Relaxed structures from a DFT study of interstitial Ni at the P core of the 90° Shockley partial in GaP (F-43m)

They can include metastable forms and reference structures, such as a clean host or a free molecule. Learned potentials proposed many of the starting structures, and made any amorphous part.

The host after the guest has left (288 Ga and 288 P atoms), relaxed in r2SCAN:
576
Lattice="18.8726 -18.9398 0.0166 21.1277 18.9398 -0.0294 0 0 15.4207" pbc="T T T"
P 23.922 -9.83 0.005
Ga 19.514 -9.062 0.004
Ga 26.139 -9.061 0.002
P 19.562 -6.698 0.014
P 26.17 -6.704 0.024
Ga 21.793 -5.903 0.023
Ga 28.387 -5.949 0.045
P 15.239 -3.536 0
P 21.935 -3.537 0.036
Ga 17.513 -2.754 0.019
P 3.292 -0.391 0.033
P 17.853 -0.407 0.026
P 24.634 -0.398 0.009
Ga 7.578 0.396 0.029
Ga 20.091 0.402 0.033
Ga 26.971 0.391 0.034
P 27.127 2.746 0.011
P 20.335 2.76 0.018
P 13.805 2.882 -0.003
Ga 15.997 3.598 0.011
Ga 22.57 3.567 0.023
P 16.07 5.939 0.01
P 22.677 5.929 0.008
P 29.432 5.877 0.022
Ga 18.273 6.713 0
Ga 24.913 6.719 0.009
P 11.661 9.056 0.005
P 18.298 9.063 -0.014
P 24.949 9.085 -0.01
Ga 13.882 9.783 0.015
Ga 20.502 9.869 -0.017
Ga 27.184 9.883 -0.009
P 13.871 12.124 0.037
P 28.457 -3.576 0.057
Ga 24.174 -2.741 0.05
Ga 29.427 3.486 0.082
Ga 30.687 -2.913 0.192
Ga 13.382 0.583 0.238
P 31.355 -0.617 0.608
Ga 11.154 0.583 1.29
P 33.414 -0.649 1.484
P 11.774 -3.422 1.778
Ga 33.804 -2.972 1.845
Ga 37.771 0.416 1.812
P 10.543 2.828 1.821
P 16.308 -16.169 1.887
Ga 18.529 -15.364 1.904
P 18.421 -13.005 1.915
P 25.035 -12.971 1.909
Ga 13.914 -12.239 1.909
Ga 20.643 -12.214 1.922
P 13.913 -9.855 1.914
P 20.621 -9.852 1.929
P 27.217 -9.846 1.927
Ga 16.16 -9.06 1.925
Ga 22.838 -9.05 1.937
Ga 29.433 -9.12 1.948
Ga 9.437 -9.016 1.93
P 16.207 -6.688 1.937
P 22.887 -6.69 1.948
P 9.45 -6.621 1.919
Ga 18.458 -5.906 1.942
Ga 11.712 -5.808 1.861
P 4.818 -3.518 1.919
Ga 14.129 -2.696 1.904
Ga 23.487 0.409 1.942
P 4.06 2.772 1.898
P 17.039 2.755 1.937
P 23.697 2.769 1.939
Ga 25.965 3.542 1.945
Ga 32.847 3.46 1.887
Ga 6.232 3.619 1.877
Ga 19.25 3.556 1.943
Ga 12.706 3.664 1.901
P 19.356 5.916 1.931
P 26.046 5.916 1.929
P 32.799 5.857 1.889
P 12.756 5.992 1.929
Ga 14.975 6.701 1.937
Ga 21.572 6.722 1.932
Ga 28.296 6.703 1.943
Ga 8.362 6.751 1.878
P 14.986 9.041 1.944
P 21.609 9.085 1.915
P 28.327 9.089 1.917
Ga 17.191 9.819 1.914
Ga 23.833 9.885 1.914
P 17.164 12.168 1.888
P 23.807 12.251 1.895
Ga 19.351 12.995 1.887
Ga 26.036 13.058 1.901
P 19.243 15.355 1.85
Ga 21.431 16.173 1.861
P 21.113 18.535 1.853
P 29.436 -6.776 1.969
Ga 31.657 -6.107 2.005
Ga 25.107 -5.903 1.956
P 18.598 -3.542 1.955
P 25.243 -3.536 1.977
Ga 27.471 -2.761 2.009
Ga 7.053 -2.675 1.958
Ga 20.853 -2.739 1.959
P 14.636 -0.381 1.981
P 21.2 -0.388 1.952
Ga 4.436 0.415 1.953
Ga 16.835 0.392 1.966
P 31.659 -3.782 2.097
P 27.938 -0.415 2.068
P 6.723 -0.321 2.082
P 30.522 2.712 2.067
Ga 30.213 0.384 2.357
P 11.313 -0.347 3.518
Ga 34.357 0.354 3.523
P 36.628 -0.427 3.673
P 19.639 -16.167 3.83
Ga 21.848 -15.366 3.845
P 15.051 -13.031 3.832
P 21.744 -13.006 3.849
Ga 17.29 -12.228 3.841
P 17.277 -9.863 3.848
Ga 12.789 -9.022 3.835
P 12.816 -6.629 3.821
P 34.879 -3.69 3.79
Ga 3.629 -2.755 3.836
Ga 10.756 -2.639 3.759
P 3.285 -0.398 3.836
Ga 1.056 0.41 3.804
P 34.024 2.693 3.785
P 13.737 2.762 3.817
P 7.271 2.892 3.825
Ga 36.271 3.544 3.783
Ga 9.47 3.657 3.765
P 9.459 5.996 3.796
Ga 31.663 6.686 3.824
P 18.284 9.044 3.847
P 24.97 9.104 3.838
Ga 20.491 9.855 3.842
Ga 27.21 9.918 3.841
P 20.456 12.217 3.822
P 27.216 12.305 3.824
Ga 16.069 12.905 3.822
Ga 22.667 13.018 3.82
P 22.548 15.378 3.797
Ga 18.14 16.154 3.769
Ga 23.951 -12.207 3.851
P 10.555 -9.858 3.851
P 23.926 -9.847 3.861
Ga 19.511 -9.069 3.855
Ga 26.137 -9.067 3.861
P 19.565 -6.705 3.863
P 26.167 -6.711 3.884
Ga 28.385 -5.972 3.905
Ga 15.085 -5.872 3.861
Ga 21.795 -5.9 3.872
Ga 8.336 -5.761 3.853
P 28.457 -3.609 3.943
P 15.187 -3.502 3.874
P 21.94 -3.538 3.881
P 8.355 -3.349 3.855
Ga 17.481 -2.74 3.874
Ga 24.175 -2.735 3.899
P 17.834 -0.393 3.924
P 24.525 -0.383 3.905
Ga 13.524 0.384 3.89
Ga 20.089 0.403 3.885
Ga 26.786 0.423 3.948
P 20.344 2.762 3.865
P 27.054 2.771 3.906
Ga 15.946 3.535 3.857
Ga 22.581 3.567 3.865
P 16.042 5.895 3.863
P 22.688 5.933 3.855
P 29.406 5.901 3.892
Ga 11.665 6.739 3.854
Ga 18.253 6.686 3.858
Ga 24.925 6.731 3.853
P 11.662 9.074 3.864
Ga 13.888 9.778 3.881
P 13.88 12.11 3.911
Ga 29.339 3.528 3.964
Ga 30.673 -2.953 4.064
Ga 7.723 0.586 4.083
P 31.184 -0.642 4.444
Ga 9.939 0.579 5.154
P 33.272 -0.639 5.315
Ga 37.7 0.399 5.637
P 16.285 -16.18 5.733
Ga 33.76 -2.956 5.694
P 10.512 2.824 5.676
Ga 32.797 3.442 5.74
P 32.78 5.843 5.742
Ga 8.364 6.734 5.739
P 23.8 12.235 5.747
Ga 19.345 13.001 5.746
Ga 26.026 13.038 5.747
P 19.231 15.366 5.714
Ga 21.423 16.18 5.722
P 21.091 18.542 5.694
Ga 18.515 -15.375 5.754
P 18.41 -13.015 5.769
P 25.031 -12.976 5.79
Ga 13.898 -12.251 5.757
Ga 20.635 -12.221 5.777
P 13.905 -9.866 5.757
P 20.612 -9.858 5.784
P 27.216 -9.86 5.785
Ga 16.152 -9.073 5.772
Ga 22.83 -9.055 5.786
Ga 29.429 -9.126 5.808
Ga 9.434 -9.022 5.779
P 29.432 -6.788 5.83
P 16.206 -6.704 5.774
P 22.875 -6.694 5.8
P 9.448 -6.627 5.779
Ga 18.454 -5.918 5.786
Ga 25.096 -5.906 5.81
Ga 11.708 -5.814 5.767
P 18.591 -3.557 5.789
P 4.797 -3.545 5.757
P 25.219 -3.542 5.832
P 11.762 -3.424 5.769
Ga 20.839 -2.751 5.798
Ga 7.017 -2.69 5.763
Ga 14.087 -2.678 5.822
P 6.472 -0.377 5.838
P 21.159 -0.398 5.803
Ga 4.283 0.404 5.794
Ga 16.684 0.398 5.844
Ga 23.388 0.425 5.799
P 4.054 2.772 5.76
P 17.02 2.75 5.791
P 23.665 2.779 5.804
Ga 19.245 3.542 5.789
Ga 6.235 3.616 5.773
Ga 12.716 3.57 5.751
Ga 25.917 3.582 5.818
P 12.746 5.926 5.768
P 19.353 5.906 5.786
P 26.026 5.943 5.795
Ga 14.96 6.677 5.793
Ga 21.573 6.709 5.783
Ga 28.277 6.723 5.809
P 14.98 9.024 5.808
P 21.607 9.073 5.769
P 28.32 9.101 5.777
Ga 17.186 9.812 5.777
Ga 23.831 9.871 5.766
P 17.159 12.164 5.761
Ga 31.651 -6.118 5.871
Ga 27.441 -2.759 5.869
P 27.828 -0.407 5.929
P 14.387 -0.327 5.945
P 30.472 2.692 5.915
P 31.638 -3.797 5.976
Ga 30.107 0.361 6.245
P 9.791 -0.369 7.364
Ga 34.279 0.345 7.389
P 36.568 -0.428 7.521
Ga 10.403 -2.661 7.605
P 34.001 2.69 7.63
Ga 36.254 3.54 7.63
Ga 9.486 3.626 7.621
Ga 18.105 16.157 7.627
P 19.627 -16.173 7.681
Ga 21.834 -15.373 7.697
P 15.038 -13.033 7.684
P 21.738 -13.011 7.704
Ga 17.279 -12.232 7.694
Ga 23.936 -12.187 7.705
P 10.549 -9.863 7.706
P 17.265 -9.865 7.703
P 23.915 -9.837 7.714
Ga 12.792 -9.054 7.689
Ga 19.5 -9.074 7.71
Ga 26.131 -9.073 7.712
P 12.84 -6.675 7.674
P 19.545 -6.71 7.719
P 26.156 -6.719 7.735
Ga 8.264 -5.867 7.707
Ga 15.102 -5.903 7.704
Ga 21.774 -5.913 7.725
P 34.831 -3.661 7.657
P 21.898 -3.55 7.734
P 8.175 -3.508 7.704
P 15.233 -3.542 7.706
Ga 17.504 -2.76 7.719
Ga 3.651 -2.746 7.694
Ga 24.123 -2.745 7.741
P 3.282 -0.394 7.748
P 17.837 -0.411 7.723
P 24.404 -0.387 7.745
Ga 1.034 0.403 7.679
Ga 7.585 0.395 7.742
Ga 20.068 0.402 7.717
Ga 26.626 0.43 7.744
P 7.324 2.779 7.68
P 20.329 2.758 7.724
P 13.809 2.882 7.706
Ga 16.002 3.595 7.72
Ga 22.564 3.567 7.732
P 16.073 5.937 7.722
P 22.675 5.928 7.719
P 29.39 5.895 7.747
P 9.454 5.967 7.661
Ga 11.666 6.704 7.693
Ga 18.277 6.711 7.715
Ga 24.909 6.724 7.726
Ga 31.648 6.679 7.68
P 11.663 9.043 7.707
P 18.298 9.064 7.708
P 24.949 9.087 7.703
Ga 13.881 9.777 7.743
Ga 20.503 9.866 7.697
Ga 27.184 9.881 7.707
P 20.464 12.228 7.676
P 27.162 12.248 7.684
Ga 16.047 12.925 7.682
Ga 22.677 13.026 7.674
P 22.562 15.386 7.651
Ga 28.373 -5.983 7.756
P 28.434 -3.625 7.79
P 27.013 2.769 7.754
Ga 29.308 3.518 7.818
P 13.863 12.116 7.785
Ga 30.641 -2.944 7.932
Ga 13.39 0.582 7.948
P 31.081 -0.634 8.384
Ga 11.162 0.582 9.001
P 33.193 -0.596 9.224
P 11.776 -3.424 9.489
Ga 37.662 0.401 9.48
P 10.546 2.827 9.532
P 21.042 18.533 9.538
P 16.284 -16.176 9.575
Ga 18.512 -15.375 9.602
P 18.407 -13.016 9.618
P 25.032 -12.979 9.617
Ga 13.892 -12.259 9.618
Ga 20.63 -12.226 9.628
P 13.9 -9.871 9.622
P 20.604 -9.865 9.636
P 27.212 -9.862 9.634
Ga 16.148 -9.072 9.634
Ga 22.82 -9.069 9.644
Ga 9.435 -9.021 9.641
P 16.195 -6.699 9.645
P 9.451 -6.625 9.629
Ga 18.444 -5.917 9.649
Ga 11.712 -5.811 9.57
P 4.822 -3.519 9.629
Ga 33.712 -2.91 9.572
Ga 14.131 -2.698 9.615
P 4.061 2.768 9.606
P 17.041 2.75 9.649
Ga 32.78 3.42 9.59
Ga 6.232 3.614 9.585
Ga 12.71 3.663 9.612
P 32.77 5.829 9.594
P 19.359 5.909 9.644
P 12.758 5.991 9.64
Ga 8.36 6.739 9.585
Ga 21.575 6.717 9.647
P 21.612 9.081 9.628
P 28.324 9.089 9.639
Ga 17.187 9.832 9.633
Ga 23.834 9.884 9.629
P 17.151 12.187 9.616
P 23.81 12.249 9.607
Ga 19.341 13.006 9.597
Ga 26.038 13.057 9.613
P 19.222 15.369 9.558
Ga 21.413 16.177 9.565
Ga 29.436 -9.152 9.65
P 29.43 -6.818 9.668
P 22.855 -6.711 9.653
Ga 31.63 -6.084 9.744
Ga 25.071 -5.936 9.659
P 18.573 -3.553 9.662
P 25.159 -3.574 9.669
Ga 20.82 -2.75 9.663
Ga 27.365 -2.81 9.693
Ga 7.056 -2.675 9.668
P 14.642 -0.383 9.694
P 21.098 -0.394 9.672
P 27.608 -0.446 9.666
Ga 4.438 0.413 9.658
Ga 16.843 0.387 9.68
Ga 23.331 0.424 9.667
P 23.661 2.774 9.67
Ga 19.253 3.548 9.658
Ga 25.926 3.566 9.693
P 26.029 5.931 9.661
Ga 14.978 6.695 9.65
Ga 28.285 6.704 9.68
P 14.989 9.035 9.664
P 6.725 -0.321 9.791
P 30.437 2.641 9.751
P 31.581 -3.747 9.874
Ga 29.779 0.345 10.078
P 11.317 -0.347 11.23
Ga 34.281 0.386 11.309
P 36.575 -0.415 11.385
P 19.627 -16.172 11.527
Ga 21.838 -15.376 11.549
P 15.054 -13.026 11.538
Ga 17.291 -12.229 11.547
Ga 12.79 -9.023 11.544
P 12.815 -6.63 11.531
P 34.829 -3.616 11.512
Ga 3.627 -2.753 11.539
Ga 10.76 -2.639 11.469
P 3.272 -0.397 11.529
Ga 1.035 0.406 11.48
P 34.025 2.734 11.48
P 13.737 2.761 11.53
P 7.272 2.893 11.535
Ga 36.277 3.55 11.477
Ga 9.471 3.656 11.475
P 9.459 5.995 11.507
Ga 31.665 6.681 11.537
P 20.456 12.219 11.524
P 27.217 12.306 11.538
Ga 16.045 12.96 11.539
Ga 22.666 13.021 11.526
P 22.546 15.381 11.496
Ga 18.114 16.17 11.476
P 21.733 -13.019 11.555
Ga 23.939 -12.227 11.559
P 10.554 -9.862 11.561
P 17.273 -9.864 11.557
P 23.903 -9.875 11.569
Ga 19.505 -9.075 11.565
Ga 26.112 -9.112 11.567
P 26.116 -6.771 11.585
P 19.55 -6.713 11.573
Ga 28.335 -6.089 11.592
Ga 15.085 -5.873 11.572
Ga 21.775 -5.915 11.58
Ga 8.338 -5.762 11.563
P 28.321 -3.767 11.597
P 21.897 -3.554 11.59
P 15.186 -3.504 11.588
P 8.358 -3.349 11.565
Ga 24.119 -2.76 11.597
Ga 17.48 -2.743 11.593
P 24.375 -0.401 11.602
Ga 13.529 0.383 11.603
Ga 20.072 0.402 11.634
Ga 26.579 0.393 11.567
P 27.054 2.727 11.62
P 20.338 2.759 11.591
Ga 15.948 3.529 11.57
Ga 22.572 3.568 11.598
P 16.045 5.888 11.575
P 22.686 5.934 11.578
P 29.413 5.865 11.616
Ga 11.666 6.737 11.566
Ga 18.254 6.683 11.568
Ga 24.921 6.736 11.583
P 18.287 9.041 11.554
P 11.662 9.073 11.578
P 24.969 9.108 11.559
Ga 13.886 9.783 11.593
Ga 20.492 9.856 11.55
Ga 27.211 9.92 11.559
P 13.874 12.119 11.625
P 17.823 -0.396 11.654
Ga 29.381 3.473 11.686
Ga 30.442 -2.933 11.8
Ga 7.724 0.587 11.791
P 29.868 -0.624 12.34
Ga 9.94 0.58 12.864
P 27.833 -0.589 13.31
P 33.436 -0.469 13.285
Ga 37.732 0.407 13.324
P 16.288 -16.174 13.436
Ga 33.739 -2.837 13.434
P 10.511 2.825 13.387
P 17.162 12.169 13.449
Ga 19.348 13.005 13.447
P 19.237 15.369 13.404
Ga 21.429 16.182 13.42
P 21.115 18.545 13.386
Ga 18.516 -15.376 13.458
P 18.411 -13.015 13.476
P 25.03 -12.976 13.5
Ga 13.942 -12.209 13.47
Ga 20.633 -12.227 13.486
P 20.605 -9.865 13.494
P 27.217 -9.859 13.495
P 13.925 -9.836 13.469
Ga 16.169 -9.055 13.484
Ga 22.82 -9.072 13.496
Ga 29.432 -9.119 13.524
Ga 9.437 -9.022 13.49
P 29.431 -6.779 13.539
P 16.215 -6.691 13.488
P 22.853 -6.716 13.509
P 9.449 -6.627 13.49
Ga 25.069 -5.953 13.516
Ga 18.462 -5.911 13.503
Ga 11.709 -5.813 13.478
P 18.599 -3.551 13.51
P 25.146 -3.599 13.531
P 4.795 -3.54 13.463
P 11.763 -3.423 13.481
Ga 27.354 -2.899 13.515
Ga 7.017 -2.688 13.47
Ga 14.088 -2.678 13.537
Ga 20.849 -2.749 13.528
P 6.468 -0.375 13.541
P 21.181 -0.398 13.548
Ga 4.276 0.404 13.491
P 17.017 2.749 13.508
P 4.049 2.773 13.466
P 23.682 2.774 13.528
Ga 19.24 3.542 13.509
Ga 32.913 3.549 13.464
Ga 6.232 3.615 13.482
Ga 12.714 3.572 13.464
Ga 25.945 3.556 13.528
P 12.744 5.929 13.482
P 19.352 5.905 13.498
P 26.039 5.925 13.511
P 32.837 5.916 13.458
Ga 8.364 6.734 13.45
Ga 14.959 6.675 13.5
Ga 21.569 6.713 13.498
Ga 28.291 6.708 13.522
P 14.983 9.02 13.511
P 21.607 9.077 13.48
P 28.326 9.092 13.489
Ga 17.186 9.816 13.476
Ga 23.829 9.877 13.479
P 23.799 12.24 13.456
Ga 26.025 13.043 13.455
Ga 31.643 -6.063 13.56
P 31.62 -3.721 13.628
Ga 16.683 0.397 13.571
Ga 23.421 0.419 13.564
P 30.681 2.71 13.613
P 14.386 -0.327 13.663
Ga 31.316 0.417 13.849
P 9.785 -0.368 15.072
Ga 34.576 0.381 15.147
P 34.867 -3.674 15.326
Ga 10.4 -2.66 15.315
P 36.766 -0.423 15.284
Ga 9.484 3.629 15.332
Ga 18.143 16.146 15.336
P 19.626 -16.169 15.392
Ga 21.834 -15.371 15.408
P 15.069 -13.007 15.399
P 21.742 -13.008 15.415
Ga 17.303 -12.214 15.409
Ga 23.94 -12.182 15.416
P 10.559 -9.848 15.42
P 17.28 -9.848 15.416
Ga 12.803 -9.042 15.402
P 12.846 -6.665 15.386
Ga 8.263 -5.866 15.417
Ga 15.109 -5.895 15.418
P 8.171 -3.506 15.413
Ga 3.653 -2.743 15.401
Ga 1.048 0.408 15.383
P 34.077 2.714 15.366
P 7.32 2.782 15.39
Ga 36.301 3.57 15.357
P 9.453 5.972 15.374
Ga 11.664 6.714 15.407
Ga 31.677 6.7 15.393
P 20.466 12.23 15.38
P 27.16 12.25 15.391
Ga 16.063 12.918 15.372
Ga 22.677 13.03 15.382
P 22.565 15.39 15.356
